DFT (r2SCAN) predicts that a neutral tin antisite on the cadmium site in orthorhombic Cd1 K2 Sn1 [Cmcm] (32-atom cell, μi = μi(pure element)) has a ΔEf of 0.55 eV.
hybrid DFT (HSE06) gives a thin film exposing the (010) face of yttrium orthoaluminate (~11 Å thick, indexed on the ordered crystal's axes) a calculated E_gap of 5.27 eV.
DFT (r2SCAN) predicts that neutral interstitial palladium in triclinic Au10 Ca1 Pd2 [P-1] (26-atom cell, μi = μi(pure element)) has a ΔEf of 0.68 eV.
DFT (r2SCAN) gives a neutral carbon interstitial in tetragonal Al3 La2 Zn5 [P-4m2] (supercell size: 30 atoms) a largest host-atom relaxation distance of 0.455 Å.
PET-OMat-S (machine-learned potential) gives the tetragonal Al5 Co2 Ta1 (100) surface [I4/mmm] (slab thickness = 9.7 Å) a surface formation energy of 2.01 J m⁻².
hybrid DFT (HSE06) gives neutral interstitial copper in tetragonal Ca1 Cu2 Mg2 [I4/mmm] (supercell size: 25 atoms) an electronic density of states near the Fermi level (within about 0.4 eV) of 0.383 states/eV per atom.
optB88-vdW predicts that the orthorhombic S4 Sn1 Zr1 (110) surface [Imma] (slab thickness = 5.1 Å) has an E_vac − E_CBM of 5.09 eV.
hybrid DFT (HSE06) predicts that a neutral Ni-on-Fe antisite (next to 3 Co, 4 Fe, 3 Ni and 2 Pd) in Fe6Co2PdNi3 [P2/m] (24-atom cell) (remark: doubtful: the cells may be in different spin or electronic states, so their differences needn't come from the stated change) has an electronic density of states near the Fermi level (within about 0.4 eV) of 0.300 states/eV per atom, a spin polarization P close to the Fermi level of -37.51 % and a net magnetic moment of the simulation cell (spin only) of 47.09 μB.